Within PBEsol, Hf3Nb2Mo3N8 in Pm (+1.5% uniaxial strain along [100]) is found to have a lattice parameter a of 5.130 angstrom, a lattice parameter b of 2.927 angstrom, a unit-cell parameter c of 11.46 angstrom, a density ρ of 10.82 g/cm^3, an average distance from each atom to its closest neighbor of 2.203 angstrom and a shortest bond length from Hf to its first coordination sphere of 2.226 angstrom.

TaWS2Se2 in P3m1, No. 156 ((0001)-plane biaxial strain: -4.5%) was studied in PBE+D3(BJ), where its volume per atom equals 17.8 Å³/atom.

BaSrHf2O6 in P4/mmm, No. 123 (uniaxial [110] strain of +2.4%) was studied in PBEsol, where its lattice parameter a equals 5.881 angstrom, its unit-cell parameter c equals 4.113 angstrom, its density ρ equals 7.916 g/cm^3, its average distance from each atom to its closest neighbor equals 2.217 angstrom, its shortest bond length from Sr to its first coordination sphere equals 2.768 angstrom and its longest center-to-vertex distance in the Sr coordination polyhedron equals 3.062 angstrom.

Within PBEsol, KLiNb2O6 in R32, No. 155 is found to have a volume per atom of 11.9 Å³/atom.

Within HSE06@PBE, BaCaZr2O6 in P4/mmm, No. 123 is found to have a calculated band gap of 5.07 eV.

BaCaTi2O6 in P4/mmm (+4.5% biaxial strain in the (110) plane, other dimensions held) was studied in PBE (remark: doubtful), where its directional harmonic mean hole mass ⟨1/mh*⟩⁻¹ equals 1.289 m0.

Zn3HgSeSTe2 in P3m1, No. 156 was studied in MACE-MPA-0 (machine-learned potential), where its bulk elastic modulus equals 43 GPa.

TiMoRu6 in P-6m2, No. 187 (+1.6% biaxial strain parallel to (11-20), zero out-of-plane strain) was studied in PBEsol, where its DOS within ~0.2 eV of EF equals 1.314 states/eV per atom, its E_strained − E_unstrained equals 13.85 meV/atom and its direction-averaged in-plane stress σip (positive for tension) equals 10.06 GPa.